Simulation summary

We ran r2SCAN meta-GGA on an O vacancy near the interface of SiO2 on 4H-SiC(11-20) (3.9 Å into the amorphous SiO2 from interface 1, at a site bonded to 2 Si) (remark: one site in one model; a metastable level in HSE06; not converged with the cell's size; the same calculation in HSE06 missed its lab check) and found that its trap energy E$_{T}$ − E$_{V}$ for the +2/+1 transition, with E$_{V}$ of 4H-SiC is 0.12 eV.